Simulation summary

Within r2SCAN with semicore states, an O atom (bonded to 2 In, 1 Ga and 1 Zn at 1.85 to 2.31 Å) in low-density a-InGaZnO₄ model with ρ = 4.75 g·cm⁻³ (pristine, quenched model 4) (remark: such values missed their lab check; a learned potential made the glass) is found to have a ¹⁷O quadrupolar coupling constant C_Q of 2.46 MHz.